First-principles data

Within DFT-r2SCAN, an O atom (bonded to 2 In and 1 Ga; 2.26 Å from the defect) at an O vacancy holding two H (charge +2; as one H on metal and a hydroxyl; the missing O was bonded to 4 In; nearest metals In at 2.0 Å, In at 2.3 Å, In at 2.4 Å, In at 2.7 Å and In at 3.6 Å) in amorphous In-Ga-Zn oxide (In:Ga:Zn = 2:1:1) (remark: not checked against measurements; a learned potential made the glass; without the cell's charged background, about 0.2 eV higher per unit of positive charge; with the core hole its sign may differ) is found to have an O 1s XPS binding energy shift (initial-state approximation) referenced to the mean of all O sites in the defect-free film of -0.09 eV and an initial-state O 1s core-level shift (CLS) from the same atom's binding energy in the pristine structure of 0.11 eV.
Within r2SCAN on r2SCAN+rVV10 geometries, a Cl atom (in BCl2; bonded to B; one of 2 alike) of reacted BCl3 (split into BCl2 (on O) and Cl (on Si)) on dried amorphous SiO2, with strained, exposed Si and 1.4 free OH per nm² (coverage 0.69 per nm²) (remark: one small patch, and a learned potential made the glass; the surface is metastable, as it has a lower form; other products may be lower) is found to have an initial-state Bader charge of Cl (no core hole) of -0.70 e, a net Bader charge of the core-ionized chlorine atom, core-hole charge included of 0.07 e, a number of electrons gained by the adsorbate on core-hole formation from Bader analysis, which overestimates the charge transfer of 0.14 and a CLS_max − CLS_min for Cl 2p3/2 over like atoms (initial state) of 0.09 eV.
wz-AlN with Si and compensating vacancies on 6.25% and 2.08% of the cation lattice sites, respectively (film orientation (0001), 0% biaxial strain, Al44Si3N48 simulation cell, one quasi-random structure) was studied in r2SCAN+rVV10 (remark: this method missed its lab check), where its ordinary component of the high-frequency dielectric tensor, E ⊥ c equals 4.20 and its ε∞ (E ∥ c) equals 4.39.
wurtzite AlN with Zn on 4.17% of the cation sites and Ti on 4.17% of the cation sites (stress-free, one quasi-random Al44Zn2Ti2N48 cell, lowest unconstrained path found for polarization reversal in 48 formula units) was studied in r2SCAN+rVV10 (remark: not checked against measurements), where its transition-state energy for polarization switching, relative to the initial polar state equals 87.7 meV per formula unit.
Co dissolved in Mo2N in I41/amd (Δμi ≤ 0 and vacancy E_f ≥ 0 as the only bounds on the rich limits, no limits from other compounds) was studied in DFT-r2SCAN (remark: this method missed its lab check; the host's order may not be its lowest; the perfect host can distort, which makes this less sure; may not be converged with the cell's size; this route is in doubt), where its equilibrium activation energy Q for diffusion via Mo vacancies in the Mo-rich limit, measured from its lowest-energy site equals 2.81 eV and its Q (V_Mo mechanism, equilibrium, N-rich, from the most stable site) equals 2.79 eV.
The point defect Li_{Si} in GeSi3 in P-4m2 (ordered alloy, Wyckoff 2g, site coordination 2 Si + 2 Ge, d_avg = 2.38 Å) was studied in r2SCAN with HSE06 band edges (remark: a charge may not be stable; this method missed its lab check), where its acceptor ionization energy (-1/0) equals 0.67 eV, its Ec − ε(-1/0) equals 0.25 eV, its ε(-2/-1) − Ev equals 0.77 eV and its Ec − ε(-2/-1) equals 0.15 eV.
Within transition-state theory on r2SCAN-D4//PBE0-D3(BJ), the gas-phase reaction In(OMe)3 + H2S → In(OMe)2(SH) + MeOH (remark: not checked against measurements; the reactants first form a complex; the barrier from the reactants' complex may be much higher; at the collision or kT/h limit) is found to have a log10 of the pseudo-first-order rate constant in s⁻¹ at 100 Pa of co-reactant and 200 °C of 6.8 and a log10 of the pseudo-first-order rate constant in s⁻¹ at 100 Pa of co-reactant and 300 °C of 6.8.
Within r2SCAN with HSE06 band edges, interstitial N in rutile TiO2 in P42/mnm (with the pure elements as reservoirs) (remark: a lower state may be missing; not checked against measurements) is found to have a formation energy with the Fermi level at midgap of 3.79 eV and a thermodynamically stable charge state at EF = E_VBM + Eg/2 of 3 e.
*CH2CH → *CH2C + *H over Mo(111) was studied in harmonic transition-state theory on optB88-vdW//rev-vdW-DF2 (remark: the same calculation in rev-vdW-DF2 missed its lab check on barriers), where its log10 kf(200 °C) in s⁻¹ equals 9.9, its log10 kf(300 °C) in s⁻¹ equals 10.5, its log10 kf(400 °C) in s⁻¹ equals 10.9 and its log₁₀(k_−1/s⁻¹), reverse step, per site with θ = 1 for each reacting adsorbate, T = 300 °C equals 5.6.
one H trapped in an O vacancy in amorphous InGaZnO4 (total charge 0, r(Ga–H) = 1.57 Å, r(H···O) = 2.46 Å to the nearest O) was studied in DFT-r2SCAN (remark: a learned potential made the glass), where its Bader charge of the hydrogen atom equals -0.44 e.
the Si adatom on Si-terminated CsCl-type RuSi(210) (ideal cut, lowest-energy termination) was studied in PBEsol + transition-state theory with r2SCAN vibrations (remark: the same calculation in r2SCAN missed its lab check on pure metals' adatoms; this ideal face wouldn't be stable in equilibrium), where its log10 D of the defect itself, not weighted by its concentration, in cm²/s at 300 °C along [001] equals -10.2.
ring opening of adsorbed cyclo[C(CH3)(O)CHCHCHCH] to CH3C(O)CHCHCHCH* on Rh(111) was studied in optB88-vdW//rev-vdW-DF2 (remark: not checked against measurements), where its surface reaction energy ΔE, each adsorbate in its own cell equals -0.37 eV.